We ran PBEsol+SOC on P substituting for O (2-fold site) in LiNbO3 in Pm (1 in 18) and found that its total magnetic moment per cell is 1 μ_B, its largest single-site spin moment (m_max) is 0.306 μ_B and its largest single-atom μ_orb (magnitude) is 0.003 μ_B. When a (1 0 0)-oriented surface of Zr-Mo-Ag compound Zr6MoAg in C2/m, #12 (slab thickness = 4.7 Å) is calculated with r²SCAN, the nearest-neighbor distance averaged over all atoms is 2.803 Å, the slab thickness between the outermost nuclei is 3.072 Å and the minimum atomic pair distance r_min is 2.648 Å. When a (0 0 1)-oriented surface of Ti-Zn compound Ti8Zn in I4/mmm, #139 (slab thickness = 7.8 Å) is calculated with GGA-PBEsol, the N(E) within ~0.2 eV of E_F is 1.359 states/eV per atom. We ran HSE12s on a (1 0 0)-oriented surface of Ta-Ni compound TaNi5 in C2/m, #12 (slab thickness = 11.4 Å) and found that its calculated E_g is 0.0 eV. We ran GGA-PBEsol on BaLaZn2Si2 in P-3m1 and found that its compression modulus is 64 GPa. When a neutral Pt vacancy in PtNiCuAl3 in P3m1 (36-atom cell) is calculated with r²SCAN+SOC, the N(E) within ~0.4 eV of E_F is 0.260 states/eV per atom. We ran HSE on lead incorporated on the indium sublattice (4-fold site) in Ni-In compound Ni3In7 in Im-3m, #229 (1 of 28 replaced) and found that its substitution energy is 0.4 eV. We ran r²SCAN+D3(BJ) on iodine incorporated on the selenium sublattice (site 1 of 4) in TaMoS2Se2 in P3m1, #156 (1 of 12 replaced) and found that its N(E) within ~0.4 eV of E_F is 0.445 states/eV per atom. When Cu2ZnSnSeSTe2 in Cm, #8 is calculated with r²SCAN, the V/N is 25 Å3/atom. We ran r²SCAN on CoNiCu4 in P3m1 and found that its N(E) within ~0.2 eV of E_F is 0.583 states/eV per atom, its near-E_F spin polarization is -51.49 % and its largest single-site spin moment (m_max) is 1.922 μ_B. We ran HSE on the (11-20) surface of Mg4IrRhGe2 in P-6m2 (8.5 Å film) and found that its work function Φ is 4.2 eV. When a film with its surfaces parallel to the (001) planes of Rh-Pt-Pd compound RhPtPd4 (approximately 13 Å thick, indexed in the unit cell of the ordered structure) is calculated with HSE, the work function Φ is 4.9 eV. When ordered Cu2Zn0.5Cd0.5SiS2Se2 in P1, #1 is calculated with r²SCAN, the D_calc is 4.823 g/cc, the nearest-neighbor distance averaged over all atoms is 2.259 Å, the lattice parameter a is 6.574 Å, the cell length b is 6.631 Å, the cell parameter along the c axis is 7.752 Å and the Zn–neighbour distance averaged over the 4 closest atoms is 2.449 Å. When ordered CaZnSi0.5Ge0.5 in P-6m2, #187 is calculated with r²SCAN (remark: doubtful: the average over energy may be far from the value at the Fermi level itself, and can even change the other way), the N(E) within ~0.4 eV of E_F is 0.241 states/eV per atom. When platinum incorporated on the silver sublattice in AgNCO in P21/m, #11 (1 of 8 replaced) is calculated with r²SCAN+D3(BJ), the lattice parameter a is 3.259 Å, the cell length b is 6.033 Å, the cell parameter along the c axis is 5.831 Å, the doped-site bond distance d_avg, averaged over the 2 nearest neighbours is 1.967 Å and the per-atom volume change ΔV/V_0 is 0.936 %. We ran HSE on a (1 0 0)-oriented surface of beryllium mercury telluride (BeHg2Te3) in Cmc21, #36 (slab thickness = 13.1 Å) and found that its calculated minimum direct band gap is 1.800 eV. We ran MS0 on a (1 0 0)-oriented surface of Mg-Y-In compound Mg2YIn3 in Cmmm, #65 (slab thickness = 6.8 Å) and found that its work function Φ is 3.7 eV. We ran GGA-PBEsol on Te substituting for Br (site 2 of 2) in CaH2PbO2Br2 in Cm (1 in 8) and found that its calculated widest gap in the density of states around E_F is 1.885 eV and its calculated energy separation between the highest filled and lowest empty states is 0.000 eV. We ran PET-OMat-S (machine-learned potential) on the Au-Cu-Zn compound Au3Cu2Zn3 in P-62m, #189 and found that its softest optical mode frequency at q = 0 (negative if unstable) is 48.31 cm^-1. When Ti4SiBi2 in I4/mcm, #140 is calculated with MACE-MPA-0 (machine-learned potential), the enthalpy of formation is -0.5 eV atom⁻¹. When a (0 0 1)-oriented surface of titanium tantalum carbide (Ti2Ta2C3) in C2/m, #12 (slab thickness = 15.5 Å) is calculated with r²SCAN, the work function Φ is 3.2 eV. We ran r²SCAN on the (110) surface of Ti4AgAl5 in P4/mmm (6.0 Å film) and found that its N(E) within ~0.2 eV of E_F is 1.010 states/eV per atom. When a neutral native yttrium interstitial in Y-Ga-Al compound YGaAl2 in P4/mmm, #123 (cell size N_atoms = 32) is calculated with rev-vdW-DF2, the N(E) within ~0.4 eV of E_F is 0.430 states/eV per atom. We ran Hartree-Fock on tin incorporated on the aluminum sublattice (site 2 of 2) in indium aluminum nitride (InAl2N3) in R3, #146 (1 of 8 replaced) and found that its total magnetic moment per cell is 1 μ_B and its largest single-site spin moment (m_max) is 0.287 μ_B. When RbK2Tl3I6 in C2/m is calculated with GGA-PBEsol (remark: doubtful: it relaxed to a cell whose proportions differ from the given one's by over 8%), the longitudinal wave speed c_L in a polycrystal is 2.148 km/s, the polycrystalline transverse sound velocity is 1.120 km/s and the Debye temperature from elastic wave velocities is 106.4 K. We ran BEEF-vdW on a (1 0 1)-oriented surface of Ir-Ni-Sn compound IrNiSn4 in P4/mmm, #123 (slab thickness = 10.9 Å) (remark: doubtful: it includes the strain energy of another functional's geometry) and found that its specific surface energy is 0.6 J/m². When a (0001)-oriented surface of Ag-Sn compound Ag3Sn in P63/mmc, #194 (slab thickness = 7.1 Å) is calculated with DFT-LDA (remark: doubtful: the k-mesh, or the interpolation on it, may be too coarse), the N(E) within ~0.2 eV of E_F is 0.344 states/eV per atom. We ran r²SCAN on a neutral Mn vacancy in MnPd7 in Fm-3m (32-atom cell, Pd-rich) (remark: not the ground state; doubtful) and found that its E_form is 0.8 eV. We ran HSE06+D3(BJ) on bromine incorporated on the tellurium sublattice (6-fold site) in sulphotsumoite (Bi3Te2S) (1 of 12 replaced) and found that its calculated energy separation between the highest filled and lowest empty states is 0.000 eV. We ran GGA-PBEsol on a (0 0 1)-oriented surface of nickel silicide (NiSi) in Pmmn, #59 (slab thickness = 9.4 Å) and found that its work function Φ is 4.6 eV. In the lab, NiSi (Pnma) shows a work function of 4.82 eV. When the Ta-W-Co compound Ta3WCo6 in P1, #1 is calculated with r²SCAN, the V/N is 13 Å3/atom. When barium calcium magnesium germanide (Ba4CaMg3Ge4) in Pm, #6 is calculated with PET-OMAD-S (machine-learned potential), the compression modulus is 33 GPa.